We ran HSE06 on r2SCAN geometries on a Ga atom (bonded to 4 O; 2.80 Å from the defect) at an O vacancy holding one H (charge +1; as H on metal; the missing O was bonded to 1 In, 1 Ga and 1 Zn; nearest metals Ga at 1.7 Å, Zn at 2.0 Å, In at 2.3 Å, Ga at 2.8 Å and Ga at 3.3 Å) in amorphous InGaZnO4 of low density (5.53 g/cm³) (remark: such values missed their lab check; a learned potential made the glass; includes a lasting rearrangement of the glass) and found that its ⁷¹Ga C_Q is 16.9 MHz.
We ran B2GP-PLYP-D3(BJ)//ωB97X-D3(BJ) on the gas-phase dissociation ZrF4(SMe2) → ZrF3(SMe2) + F (remark: not checked against measurements) and found that its ΔE_diss(0 K) is 6.74 eV.
We ran optB88-vdW//rev-vdW-DF2 on the (101) surface of NiSi (Pnma) (outer planes as cut: Si/Si/Si/Si at depths of 0.0/0.6/1.4/2.0 Å, axes: 5.2 × 3.4 × 5.6 Å) (remark: not checked against measurements) and found that its surface formation energy (at mid-range chemical potentials) is 2.4 J m⁻².
We ran LAK on r2SCAN geometries on a Ga atom (bonded to 5 O; 3.47 Å from the defect) at an O vacancy holding two H (charge 0; as two H on metals; the missing O was bonded to 1 In and 2 Ga; nearest metals Ga at 1.9 Å, In at 2.4 Å, In at 3.1 Å, Ga at 3.3 Å and Ga at 3.4 Å) in amorphous InGaO_x (In/Ga = 1/2) (remark: such values missed their lab check; a learned potential made the glass; includes a lasting rearrangement of the glass; the sign means little, as η is near 1) and found that its ⁷¹Ga C_Q is 10.9 MHz.
We ran LDA on polar orthorhombic (Pca21) Hf0.5Zr0.5O2 with Y on 6.25% of the cation sites and compensating vacancies on 1.56% of the O sites ((001) film at -3% biaxial strain, one quasi-random Hf15Zr15Y2O63 cell, single domain, axis 1 the long one and 3 along the polarization as counted from fluorite) (remark: not checked against measurements) and found that its C11 is 464 GPa, its C22 is 391 GPa, its C33 is 434 GPa, its C23 is 163 GPa, its C13 is 166 GPa and its C12 is 232 GPa.
We ran r2SCAN on the Al adatom on Al/Mo-terminated A15 Mo3Al(100) (ideal cut, lowest-energy termination) (remark: not checked against measurements; may include the magnetism of the slab's underside; uses lower magnetic states in which it wasn't relaxed; this ideal face wouldn't be stable in equilibrium) and found that its Vineyard attempt frequency (along the slower of two perpendicular surface axes) is 34 THz and its magnitude of the saddle's imaginary frequency (along the slower of two perpendicular surface axes) is 1.9 THz.
We ran HSE06 on Mn on Hf's site in HfZrO4 (Pc) (net spin 4 μB at charge -1 and 5 μB at charge -2) (remark: the host also self-traps holes; such barriers missed their lab check, and real ones can be far lower) and found that its Marcus activation energy for hole capture by the defect in charge state -2 is 0.27 eV.
We ran r2SCAN on C (No. 227) (tensile loading in the [221] direction, uniaxial stress state) and found that its lateral strain in the [11̄0] direction at 13.8% elongation is -0.4 %, its lateral strain in the [11̄0] direction at 14.4% elongation is -0.4 % and its lateral strain in the [11̄0] direction at 15% elongation is -0.5 %.
When an O atom (bonded to 1 In, 1 Ga and 1 Zn; 3.35 Å from the defect) at an O vacancy holding two H (charge +2; as one H on metal and a hydroxyl; the missing O was bonded to 1 In and 3 Zn; nearest metals Zn at 2.0 Å, Zn at 2.0 Å, In at 2.1 Å, Zn at 2.4 Å and Zn at 3.6 Å) in amorphous In-Ga-Zn oxide (In:Ga:Zn = 1:1:2) is calculated with r2SCAN (remark: such values missed their lab check; a learned potential made the glass), the ¹⁷O C_Q is 5.47 MHz and the EFG asymmetry parameter η is 0.12.
We ran RPBE on rescaled r2SCAN geometries on H trapped at a vacancy of C in TiC (Fm-3m) (remark: not checked against measurements) and found that its base-10 logarithm of the number of vacancies per host atom needed to bind half of the hydrogen atoms at 100 °C is -25.8, its base-10 logarithm of the number of vacancies per host atom needed to bind half of the hydrogen atoms at 400 °C is -14.2 and its base-10 logarithm of the number of vacancies per host atom needed to bind half of the hydrogen atoms at 800 °C is -8.9.
When the band of the umbrella of CH3 bonded to Si (3 modes per cell) at the reacting site after the step N-H* + SiMe3Cl → N-SiMe3* + HCl on (0001) surface of β-Si₃N₄ bearing 6.0 NH₂ and 6.0 NH per square nanometer (in-plane cell area of 1.5 nm²) is calculated with PBEsol (remark: such values missed their lab check in r2SCAN+rVV10; the product may have lower forms), the intensity-weighted average harmonic wavenumber is 1198 1/cm.
When wurtzite Al0.67Sc0.33N with Y on 4.17% of the cation sites (stress-free, one quasi-random Al30Sc16Y2N48 cell, single domain) is calculated with r2SCAN (remark: not checked against measurements), the C11 is 297 GPa, the C12 is 147 GPa, the C13 is 130 GPa, the C33 is 200 GPa and the C44 is 100 GPa.
When one Rh atom on defect-free freestanding single-layer 1T-ZrS₂ is calculated with r2SCAN+rVV10 (remark: this method missed its lab check; may not be converged), the saddle-point energy for permeation relative to the free atom is -2.10 eV and the formation energy of the pass-through transition state, referenced to bulk Rh is 3.69 eV.
When the reaction cyclo[CH(SiCl3)CHCHCHCH]* → cyclo[CH(SiCl2)CHCHCHCH]* + Cl* on Si-terminated NbSi2(10-12) is calculated with optB88-vdW//rev-vdW-DF2 (remark: the same calculation in rev-vdW-DF2 missed its lab check; the surface itself rearranges), the activation barrier relative to the adsorbed reactant is 1.33 eV and the transition-state energy referenced to the vapour-phase reactant is -0.05 eV.
When an O atom (in C5HF6O2; bonded to C, and to Hf of the surface) of reacted hexafluoroacetylacetone (enol) (split into C5HF6O2 (on Hf) and H (on O)) on amorphous HfO2 with 6.7 OH per nm² (coverage 0.84 per nm²) is calculated with PBEsol ΔSCF on r2SCAN+rVV10 geometries (remark: its lab check passed, but had no case like this; one small patch, and a learned potential made the glass; other products may be lower), the O 1s binding energy (referenced to the vacuum level of the adsorbate-free surface, calibrated to one measured line) is 536.40 eV and the O 1s core-level shift with respect to the substrate line is 1.89 eV.
We ran r2SCAN on an O atom (neighbours In at 2.08 Å (which has 5 O), In at 2.19 Å (5 O), In at 2.21 Å (5 O), In at 2.27 Å (5 O)) in amorphous In-Ga-Zn oxide (In:Ga:Zn = 10:1:1) (defect-free, quenched sample 1) (remark: not checked against measurements; a learned potential made the glass) and found that its initial-state ΔBE(O 1s) vs. the O mean in the defect-free film is 0.21 eV.